Al9PtNi2 in P4/mmm | DFT (LDA) | N(E) within ~0.4 eV of EF 0.433 states/eV per atom
rhombohedral ZrSn3Se8 in R-3m, on the lattice of ZrSn3S8 | DFT-PBEsol (remark: doubtful) | N(E) within ~0.4 eV of EF 0.278 states/eV per atom
monoclinic HfVSe4 in Pc, +1.5% biaxial strain in the (001) plane | DFT-r2SCAN | N(E) within ~0.4 eV of EF 0.387 states/eV per atom | spin polarisation near the Fermi level 69.65 % | largest atomic spin magnetic moment 1.729 μ_B
monoclinic Hf3Ti2MoN6 in Pm, -2.4% biaxial strain in the (010) plane | DFT-PBEsol | N(E) within ~0.4 eV of EF 0.387 states/eV per atom | E_strained − E_unstrained 22.13 meV atom⁻¹ | average in-plane stress (σxx + σyy)/2 (tensile > 0) -14.54 GPa
AuF2, two-dimensional crystal | DFT-r2SCAN | N(E) within ~0.4 eV of EF 0.458 states/eV per atom
orthorhombic Ti2IrNiSi2 in Pmn21, -1.5% biaxial strain in the (100) plane | DFT-PBEsol | N(E) within ~0.4 eV of EF 0.642 states/eV per atom | E_strained − E_unstrained 6.555 meV atom⁻¹ | average in-plane stress (σxx + σyy)/2 (tensile > 0) -5.028 GPa
Ge3Si5C4 in Pm, +2.4% biaxial strain in the (100) plane, other dimensions held | DFT-r2SCAN | N(E) within ~0.4 eV of EF 0.153 states/eV per atom | average in-plane stress (σxx + σyy)/2 (tensile > 0) 5.901 GPa
tetragonal La3TiAl2O9 in P4/mmm | DFT-PBEsol | N(E) within ~0.4 eV of EF 0.196 states/eV per atom | spin polarisation near the Fermi level 25.20 % | largest atomic spin magnetic moment 0.403 μ_B
RuCo3NiSi10 in Cm, at 12 GPa | r²SCAN+rVV10 | N(E) within ~0.4 eV of EF 0.301 states/eV per atom
monoclinic Pt5AgCu3Al3 in P2/m, -2% biaxial strain in the (100) plane | DFT-PBEsol | N(E) within ~0.4 eV of EF 0.217 states/eV per atom | E_strained − E_unstrained 11.82 meV atom⁻¹ | average in-plane stress (σxx + σyy)/2 (tensile > 0) -6.944 GPa
monoclinic MoS2 in P21/m | r²SCAN+D3(BJ) | N(E) within ~0.4 eV of EF 0.289 states/eV per atom
Ti2NbWCo8 in Pmm2, +2% biaxial strain in the (010) plane | DFT-PBEsol | N(E) within ~0.4 eV of EF 1.515 states/eV per atom | spin polarisation near the Fermi level -11.86 % | largest atomic spin magnetic moment 0.552 μ_B | average in-plane stress (σxx + σyy)/2 (tensile > 0) 8.279 GPa
cubic Sr4Bi3 in I-43d, -1.2% uniaxial strain along [111] | DFT-PBEsol (remark: doubtful) | N(E) within ~0.4 eV of EF 0.541 states/eV per atom
HfTaC2 in P2/m, +3.6% uniaxial strain along [100] | vdW-DF | N(E) within ~0.4 eV of EF 0.273 states/eV per atom | E_strained − E_unstrained 21.47 meV atom⁻¹ | uniaxial stress (+ tensile, − compressive) 15.27 GPa
NbTi3Se8 in P-4m2, at 1 GPa | DFT (LDA) (remark: doubtful) | N(E) within ~0.4 eV of EF 0.672 states/eV per atom | spin polarisation near the Fermi level 17.64 %
tetragonal CsFe2SiAs in I4mm, spins alternating (110) planes | DFT-PBEsol (remark: doubtful) | N(E) within ~0.4 eV of EF 1.053 states/eV per atom | largest atomic spin magnetic moment 0.581 μ_B | E − EFM (reference started ferromagnetic) 78.82 meV per Fe atom
tetragonal LiVF4 in I41md | DFT-PBEsol (remark: doubtful) | N(E) within ~0.4 eV of EF 0.508 states/eV per atom | spin polarisation near the Fermi level 100 %
tetragonal WTiO4 in P-421m, +4.5% biaxial strain in the (001) plane | DFT-PBEsol (remark: doubtful: the average over energy may be far from the value at the Fermi level itself, and can even change the other way) | N(E) within ~0.4 eV of EF 0.426 states/eV per atom
Zr3TiPt4Si4 in Pm | DFT-PBEsol (remark: doubtful: the average over energy may be far from the value at the Fermi level itself, and can even change the other way) | N(E) within ~0.4 eV of EF 0.333 states/eV per atom
Zr5AsPTe4 in R3m, +1% biaxial strain in the (0001) plane | PBE+D3(BJ) | N(E) within ~0.4 eV of EF 0.350 states/eV per atom | E_strained − E_unstrained 1.917 meV atom⁻¹ | average in-plane stress (σxx + σyy)/2 (tensile > 0) 1.329 GPa
Nb2S3Se in P-6m2 | PBE+D3(BJ) (remark: doubtful) | N(E) within ~0.4 eV of EF 0.697 states/eV per atom
orthorhombic FePtNi6 in Cmcm | rVV10 | N(E) within ~0.4 eV of EF 1.186 states/eV per atom | spin polarisation near the Fermi level -50.24 % | largest atomic spin magnetic moment 2.831 μ_B
trigonal Ge7SiC8 in P3m1 | optB88-vdW | N(E) within ~0.4 eV of EF 0.174 states/eV per atom
tetragonal Hf3NbO8 in P-4m2, -1% biaxial strain in the (001) plane | DFT-PBE (remark: doubtful: the average over energy may be far from the value at the Fermi level itself, and can even change the other way) | N(E) within ~0.4 eV of EF 0.264 states/eV per atom